| formula | symmetry | case | method | remark | result |
|---|---|---|---|---|---|
| NiSi | #62 | one extra S atom, in a Ni site, the original Ni pushed off it | PBEsol + defect scattering theory | not checked against measurements; a host atom left its site as it relaxed; another form may be the real one; another form has nearly the same energy | orientationally averaged specific residual resistivity (dilute limit) 35.6 μΩ cm per at.% |
| Al3Li | #221 | Cl at a vacancy of Al near Al on Li's site | PBEsol + defect scattering theory | not checked against measurements | residual resistivity per atomic percent in the dilute limit 13.2 μΩ cm per at.% |
| VSi2 | P6222 | P on Si's site near Si on V's site | r2SCAN + defect scattering theory | not checked against measurements; only the initial slope, as a whole at.% may add far less | orientationally averaged specific residual resistivity (dilute limit) 66.0 μΩ cm per at.%; specific residual resistivity along the a axis (dilute limit) 81.7 μΩ cm per at.%; residual resistivity increase per at.% of defects along [001], dilute limit 34.7 μΩ cm per at.% |
| AuAl | #11 | rearranged defect that replaces one Al with Cl, unit cell angle β = 92° | RPBE + defect scattering theory | not checked against measurements; less reliable, as a host atom has left its site; another form has nearly the same energy | orientationally averaged specific residual resistivity (dilute limit) 29.1 μΩ cm per at.% |
| OsSi | #221 | C–vacancy defect pair (C(i)–V(Os)) | PBEsol + defect scattering theory | not checked against measurements; spin-orbit coupling would change it | residual resistivity per atomic percent in the dilute limit 18.6 μΩ cm per at.% |
| Al6Re | #63 | C–vacancy defect pair (C(i)–V(Al)), V_Al(8f) | LAK + defect scattering theory | not checked against measurements; only the initial slope, as a whole at.% may add far less | orientationally averaged specific residual resistivity (dilute limit) 114 μΩ cm per at.% |
| Al3Ir | #194 | O–vacancy defect pair (O(i)–V(Al)), Al vacancy on the 4f site | LAK + defect scattering theory | not checked against measurements; the lattice has imaginary phonons in one or more functionals; may not be converged with the cell's size; a host atom left its site as it relaxed | orientationally averaged specific residual resistivity (dilute limit) 64.4 μΩ cm per at.% |
| PtAl | #198 | rearranged defect that replaces one Al with N | RPBE + defect scattering theory | not checked against measurements; only the initial slope, as a whole at.% may add far less; may not be converged with the cell's size; less reliable, as a host atom has left its site; spin-orbit coupling would change it | residual resistivity per atomic percent in the dilute limit 185 μΩ cm per at.% |